First-principles data

1. Ti3PtN in R-3c: r2SCAN density of states at the Fermi level with spin-orbit coupling 0.55 per eV per atom, cohesive energy E$_c$ including the spin-orbit interaction 6.14 eV atom⁻¹
2. NiGa(BO3)2 in P-1: r²SCAN+U EFG tensor eigenvalue V$_{zz}$ for Ni -5.88 ×10²¹ V/m², electric field gradient asymmetry η at the nickel nucleus 0.06, modulus of the nickel nuclear quadrupole coupling e²Qq/h 23.0 MHz, highest zero-field quadrupole resonance frequency of the Ni nuclei 11.5 MHz, EFG tensor eigenvalue V$_{zz}$ for Ga -6.34 ×10²¹ V/m², electric field gradient asymmetry η at the gallium nucleus 0.25
3. Cu3AmS3 in P-31m: r2SCAN Cu 3d contribution to N(E$_F$) in states per eV per Cu atom 0.21, Am 6d contribution to N(E$_F$) in states per eV per Am atom 0.086, Am 5f contribution to N(E$_F$) in states per eV per Am atom 1.90, S 3p contribution to N(E$_F$) in states per eV per S atom 0.28
4. ZrTiAu6 in C2/m: r2SCAN zirconium 4d occupation number per atom 3.1, occupied Zr 4d band centre relative to E$_F$ -2.99 eV, titanium 3d occupation number per atom 2.9, occupied Ti 3d band centre relative to E$_F$ -1.92 eV, gold 5d occupation number per atom 9.6, occupied Au 5d band centre relative to E$_F$ -4.92 eV
5. ordered Ba$_{0.5}$Sr$_{0.5}$Ge in Pmc2$_1$: r2SCAN bare Drude plasma energy 1.85 eV, minimum unscreened ħω_p over polarizations 1.37 eV, lowest plasmon energy 11.12 eV, solar energy absorption of an opaque layer 60 %, visible light transmittance of a 10 nm film 29 %, hyperbolic bandwidth 0.00 eV
6. K$_2$AuPuO$_6$ in I4/mmm: r²SCAN+U mean Bader basin volume V$_{Bader}$ of K 18.9 Å^3, mean Bader basin volume V$_{Bader}$ of Au 17.0 Å^3, mean Bader basin volume V$_{Bader}$ of Pu 12.9 Å^3, mean Bader basin volume V$_{Bader}$ of O 14.5 Å^3
7. Y$_3$NiRu in Pmmn: r2SCAN mean Bader basin volume V$_{Bader}$ of Y 18.3 Å^3, mean Bader basin volume V$_{Bader}$ of Ni 26.8 Å^3, mean Bader basin volume V$_{Bader}$ of Ru 32.3 Å^3
8. Fe$_4$AlGe in C2/m: r2SCAN elastic stiffness constant C$_{44}$ 28.5 GPa, elastic stiffness constant C$_{55}$ 129 GPa, elastic stiffness constant C$_{66}$ 130 GPa, elastic stiffness constant C$_{15}$ -7.9 GPa, elastic stiffness constant C$_{25}$ -1.3 GPa, elastic stiffness constant C$_{35}$ 6.5 GPa
9. Y$_2$TiPt$_9$ in P4/mmm: r2SCAN average QTAIM charge of Y 1.80 e, average QTAIM charge of Ti 1.71 e, average QTAIM charge of Pt -0.59 e
10. TeSe$_3$O in P1: r²SCAN+rVV10 bulk modulus divided by modulus of rigidity 1.37, longitudinal wave velocity 2.44 km/s, S-wave velocity V$_S$ 1.48 km/s, average sound velocity 1.64 km/s, Debye temperature 166 K, minimal lattice thermal conductivity (k$_{min}$) 0.35 W/(m K)
11. BaSrAg$_5$Al$_5$ in Amm2: r2SCAN barium 5p occupation number per atom 6.0, occupied Ba 5p band centre relative to E$_F$ -13.86 eV, silver 4d occupation number per atom 9.8, occupied Ag 4d band centre relative to E$_F$ -5.45 eV, aluminum 3p occupation number per atom 2.7, occupied Al 3p band centre relative to E$_F$ -3.05 eV
12. Ba(SH)I in P63mc: r²SCAN+rVV10 electron DOS effective mass 1.7 m_e, effective DOS N$_c$ (T = 300 K) 5.8e+19 cm^-3, energy offset of the second conduction band from the first 0.78 eV, hole eff. mass 3.9 m_e, m*$_{DOS}$,h 13 m_e, valence band effective density of states N$_v$ at 300 K 1.2e+21 cm^-3
13. Ni$_2$Fe$_3$Cr(PO$_4$)$_6$ in R3: r²SCAN+U modulus of rigidity 60.6 GPa, Young's modulus E 159 GPa, Poisson's ratio 0.31, density 3.54 g/cm³, modulus of hydrostatic compression 142 GPa, A$_U$ 0.10
14. LiCa$_3$Bi$_2$H in Pnma: r²SCAN+rVV10 mean atomic volume 25 Å3/atom
15. C$_6$N$_3$S$_2$F$_8$ in P$\bar{1}$: HSE06 calculated energy band gap 1.3 eV
16. hexagonal La3CoWO6S3 in #176: r²SCAN with spin–orbit coupling SOC-induced valence-band spin splitting 0.00 meV, k-linear spin-splitting coefficient of the valence band 0.00 eV Å, conduction-band spin splitting Δ$_c$ 0.00 meV, linear spin-splitting coefficient of the conduction band 0.00 eV Å
17. ordered HgSe$_{0.8}$S$_{0.2}$ in R3m: r²SCAN+rVV10 bulk modulus divided by modulus of rigidity 4.38, longitudinal wave velocity 3.00 km/s, S-wave velocity V$_S$ 1.25 km/s, average sound velocity 1.42 km/s, Debye temperature 139 K, minimal lattice thermal conductivity (k$_{min}$) 0.33 W/(m K)
18. CrTh$_3$N$_6$ in Cmc2$_1$: HSE06 calculated energy band gap 2.6 eV
19. orthorhombic UPdBa2S5 in Cmc21: r²SCAN+rVV10 current spin polarisation P 6 %
20. NiRh$_4$ZnAl$_2$ in P4/mmm: r2SCAN nickel 3d occupation number per atom 8.6, occupied Ni 3d band centre relative to E$_F$ -2.54 eV, rhodium 4d occupation number per atom 8.5, occupied Rh 4d band centre relative to E$_F$ -2.75 eV, zinc 3d occupation number per atom 10, occupied Zn 3d band centre relative to E$_F$ -7.19 eV
21. ScNb$_2$Mn$_3$ in P4/mmm: r2SCAN free-carrier plasma frequency 3.79 eV, square root of the mean-square Fermi velocity 3.64 ×10⁵ m/s, product of resistivity and mean free path 14.1 ×10⁻¹⁶ Ω m², smallest principal plasma frequency 2.35 eV, Drude plasma energy (maximum over directions) 4.33 eV, resistivity–mean free path product along the best axis 11.1 ×10⁻¹⁶ Ω m²
22. LaOs$_2$Al$_2$B in P4/mmm: r2SCAN incompressibility 156 GPa
23. Fr$_2$Cu$_2$TiTe$_4$ in C222: r²SCAN+rVV10 hull distance 0.0 meV per atom, density 6.36 g/cm³, formation energy per atom including spin-orbit coupling -0.830 eV atom⁻¹
24. Ca3Pd4Ga2 in C2/m: r2SCAN incompressibility 71 GPa